Computed values

Formula  Case  Method  Remark  Average length of the stretching bonds [Å]  Longitudinal Cartesian force constant between the bonded atoms [eV/Å²]
α-cristobalite SiO<sub>2</sub>(101) surface with 4.9 single silanol groups per nm²  band of the Si-O stretch of OH bonded to Hf and Si (mixed with the motion of the slab's own bonds; one mode per cell) at the reacting site before the step O-HfCl3* + NH3 → O-HfCl2(NH2)* + HCl (earlier: HfCl4 binds at O-H and loses Cl as HCl), lateral cell size 1.6 nm²  r²SCAN+rVV10  -  1.675  18.7
bare Si(001) slab with the (2×1) reconstruction  band of the Ge-H stretch of GeH bonded to three Si (one mode per cell) at the reacting site after the step SiH4(g) → SiH3* + H* (at neighbouring atoms of two dimers in one row (bare Ge and bare Ge)), lateral cell size 2.4 nm²  r²SCAN+rVV10  the product may have lower forms  1.541  14.9